According to DFT (r2SCAN), Co13Rh3 in P-6m2 has a ħω_p of 5.28 eV, a vF,rms of 4.25 ×10⁵ m/s, a product of resistivity and mean free path of 10.4 ×10⁻¹⁶ Ω m², a smallest principal plasma frequency of 5.19 eV, an ωp,max of 5.33 eV and a product of bulk resistivity and mean free path (ρ0λ) along the optimal axis of 10.1 ×10⁻¹⁶ Ω m². According to DFT (r2SCAN), Pd6In2Sb in P-62m has a ħω_p (intraband, unscreened) of 4.92 eV, an unscreened plasma energy (minimum over polarisation directions) of 4.80 eV, a plasmonic quality factor −ε1/ε2 at 633 nm of 0.18, a solar-weighted absorptance of an optically thick sample of 38 %, a visible transmittance T_vis at a film thickness of 10 nm of 26 % and a bandwidth of hyperbolic dispersion of 0.00 eV. At the DFT (r2SCAN) level, Y3AlN in Cmcm shows an yttrium 4d density of states at the Fermi energy per eV per yttrium atom of 0.51, an aluminum 3p density of states at the Fermi energy per eV per aluminum atom of 0.16 and a nitrogen 2p density of states at the Fermi energy per eV per nitrogen atom of 0.027. According to DFT (r2SCAN), Zr5Sb3As in P63/mcm has a volume per atom of 21 A^3/atom.